Calculated properties

| Formula | Space group | Case | Functional | Remark | Average residual resistivity per at.% over crystal directions, dilute limit [μΩ cm per at.%] |
|---|---|---|---|---|---|
| copper dialuminide | I4/mcm | substitutional B impurity at the Cu site | RPBE + defect scattering theory | not checked against measurements | 2.61 |